reaction AlH3Br* → AlH2Br* + H* on Al-terminated D023-ZrAl3(110); RPBE//rev-vdW-DF2 (remark: this method puts whole depositions too far uphill); energy of reaction with all species adsorbed separately: -0.34 eV
Al3O3N with an amorphous structure, reaction Al-N + H2 → Al-H + H-N of one molecule with one Al-N bond, reaction at Al having 1 Al–O and 3 Al–N bonds, cleaving a representative 1.89 Å bond to N that is 4-fold coordinated by Al at 82°, 88° and 114° to the cleaved bond; r2SCAN on r2SCAN+rVV10 geometries (remark: the same calculation in r2SCAN+rVV10 missed its lab check on reaction energies; a learned potential made the glass; other bonds change too; the search is unsure in glasses with a metal; the attacked bond doesn't fully break); reaction energy relative to the gas-phase molecule and the pristine glass (negative = exothermic): 1.71 eV
reaction Cu(P(CH3)3)(acac)* → Cu(acac)* + P(CH3)3* on Al/Cu-terminated η2-CuAl(001) (axes b < c < a), acac: acetylacetonate; RPBE//rev-vdW-DF2 (remark: this method puts whole depositions too far uphill); energy of reaction with all species adsorbed separately: -0.18 eV
hydroxylated α-Al2O3(0001), with 15.3 bridging OH per nm², reaction O-H* + (O)2TiCl2* → (O)3TiCl* + HCl (later ligand exchange; following O-H* + TiCl4 → O-TiCl3* + HCl and then O-H* + O-TiCl3* → (O)2TiCl2* + HCl; the grafted Ti is bonded to two O and one OH of the surface), 1.37 nm² cell; rev-vdW-DF2//r2SCAN+rVV10 (remark: not checked against measurements); E_rxn to fully separated products: 0.98 eV